Calculated properties

Th2CBr (P6_3/mmc, No. 194); r2SCAN (remark: the crystal is unstable); reaction exothermicity with solid magnesium 0.17 eV per atom